compound, space group, case, functional, remark, valence band maximum below the vacuum level [eV]
HfS2Br2, C2/m, "sheet, 1 layer", r²SCAN+D3(BJ), -, 6.34
Bi2Sb3GaTe9, #8, "two-dimensional (2D) nanosheet, 2L", rVV10, doubtful, 5.16